Simulation summary

| crystal | system | method | remark | shift of the top interface's electron barrier from the stoichiometric interface's [eV] |
|---|---|---|---|---|
| zero-bias MIM junction of FE Hf0.5Zr0.5O2(001) (Pca2_1) with Mo(110) on both sides | 8 cation planes thick, ordered alloy, bcc Mo strained to fit the film, abrupt single-domain model, polarization counted from cubic fluorite, with 1 O removed for each outermost cation at its top interface, polarized away from the top interface | TASK on r2SCAN+rVV10 geometries | not checked against measurements | -0.28 |
| zero-bias MIM junction of FE Hf0.5Zr0.5O2(111) (Pca2_1) with Ru(0001) on both sides | 6 cation planes thick, ordered alloy, hcp Ru strained to fit the film, abrupt single-domain model, polarization counted from cubic fluorite, with La in place of all the outermost cations and 1/2 O removed for each outermost cation at its top interface, polarized away from the top interface | LDA on r2SCAN+rVV10 geometries | not checked against measurements | 0.61 |